First-principles data

According to DFT-r2SCAN, SrEu₄O₅ [I4/m] has a net magnetic moment μ of 2.80 μB/atom. According to DFT-r2SCAN, Ta₂Co [I4/mcm] has a B_0 of 237 GPa. At the HSE06, on r2SCAN's cells level, HgAuF₄ [P-1] shows a HSE06 gap pressure coefficient ∂E_g/∂p of -199.6 meV per GPa. At the DFT-r2SCAN level, lead monosulfide [P2₁/m] shows a density of 4.80 g cm⁻³ and a cohesive energy (E_coh) of 3.46 eV/atom. In the lab, PbS (NaCl type, Fm-3m) shows a cohesive energy of 135.9 kcal/mol. In the lab, PbS (cubic, Fm-3m) shows a density of 7.61 g/cm³. According to DFT-PBE, CsCuS [Pnma] has a V/N of 36.8 A^3/atom. According to diffusion Monte Carlo on cohesion (with LDA's fixed nodes, against r2SCAN), sodium hexachlorozirconate(IV) [P321] has a change in cohesive energy on going from DFT to diffusion QMC of 0.10 eV/atom. At the DFT-r2SCAN level, La12Mn2Ag3Zn2 [Immm] shows a V/N of 30.2 A^3/atom. At the DFT-r2SCAN level, VMnH₄ [P4/mmm] shows a net magnetic moment μ of 0.00 μB/atom.